First-principles data

When monoclinic CoCu$_{3}$(010) (space group C2/m, no. 12) (4.9 Å thick film) is calculated with HISS (remark: doubtful), the spin polarization near the Fermi level is 1.27 %.

When monoclinic Fe$_{4}$PtPd (space group P2/m, no. 10) is calculated with DFT-PBEsol, the spin polarization near the Fermi level is -45.24 % and the maximum site-projected spin moment is 2.707 Bohr magnetons.

We ran HISS on tetragonal BaFe$_{2}$Si$_{2}$(101) (space group I4/mmm, no. 139) (3.8 Å thick film) (remark: doubtful) and found that its spin polarization near the Fermi level is 52.50 %.

We ran DFT-PBEsol on tetragonal MgY$_{2}$MnB (space group P4/mmm, no. 123) and found that its spin polarization near the Fermi level is -37.55 %, its Voigt–Reuss–Hill shear modulus is 46.56 GPa, its aggregate Young's modulus Y (VRH) is 114.2 GPa, its second-order elastic constant C$_{11}$ is 175.3 GPa, its second-order elastic constant C$_{12}$ is 6.42 GPa and its second-order elastic constant C$_{13}$ is 22.96 GPa.

When tetragonal Ti$_{2}$Ta$_{2}$Co (space group I4/mmm, no. 139) is calculated with DFT (r2SCAN), the spin polarization near the Fermi level is 8.52 % and the maximum site-projected spin moment is 1.288 Bohr magnetons.

When the point defect Cr$_{Pt}$ in fluorite-type PtSn$_{2}$ (1-in-8 replacement) is calculated with DFT-PBEsol (remark: doubtful), the spin polarization near the Fermi level is -5.48 %.

When tetragonal MnCo$_{2}$Si (space group P4/mmm, no. 123) is calculated with r2SCAN+rVV10 (remark: doubtful: the average over energy may be far from the value at the Fermi level itself, and can even change the other way), the spin polarization near the Fermi level is 90.26 %.

We ran DFT (LDA) on hexagonal Ni$_{3}$In (remark: doubtful: the average over energy may be far from the value at the Fermi level itself, and can even change the other way) and found that its spin polarization near the Fermi level is -15.53 %.